formula, system, functional, remark, result
clean α-Al2O3(0001) surface, "surface Al atom (bonded to 6 O; 0.7 Å below the adsorbate-free surface's top heavy atom) beside reacted SiMeCl3 (split into CH3Cl2Si (on Al and O) and Cl (on Al)), 0.73 nm⁻² coverage", PBEsol ΔSCF on r2SCAN+rVV10 geometries, "its lab check passed, but had no case like this; its calibration, in a metal, may not carry over; other products may be lower", "core-level Al 2p3/2 binding energy (from the vacuum level of the adsorbate-free surface, calibrated to one measured line) 78.62 eV"
bare AlN (10-10) substrate, surface Al atom (bonded to 3 N; 0.2 Å below the surface's top heavy atom; one of 6 alike), r2SCAN ΔSCF on r2SCAN+rVV10 geometries, "its lab check passed, but had no case like this; its calibration, in a metal, may not carry over", "core-level Al 2p3/2 binding energy (from the vacuum level, calibrated to one measured line) 78.31 eV"
bare RuAl (110) substrate, "surface Al atom (bonded to 6 Ru and 3 Al, and to Si of the adsorbate; 0.1 Å below the adsorbate-free surface's top heavy atom; one of 2 alike) beside intact adsorbed SiH3, 1.00 nm⁻² coverage", RPBE ΔSCF on r2SCAN+rVV10 geometries, "its lab check passed, but had no case like this; partly dissociated, with a bond stretched by over 18%; its calibration, in a metal, may not carry over; at best metastable, as a reacted form is lower", "core-level Al 2p3/2 binding energy (from the Fermi level, calibrated to one measured line) 71.74 eV"